Simulation summary

tetragonal SnNI [P4/nmm] / HSE06+D3(BJ) / ΔH_f 0.2 eV per atom
monoclinic ordered Si0.5Ge2.5P4 [Cc] / PET-MAD-S 1.6 (machine-learned potential) / volume per atom 22 Å³/atom
Sn2CGe [P63mc], -2.4% biaxial strain in the (10-10) plane / PBEsol / N(E) within ~0.2 eV of E_F 0.203 states/eV per atom / E(ε) − E(0) 11.90 meV per atom / average in-plane stress (σ_xx + σ_yy)/2 (tensile > 0) -3.686 GPa
Ca2PdO4 [Cmmm] / vdW-DF3-opt1 / highest Γ-point phonon frequency of the simulation cell 520.9 cm^-1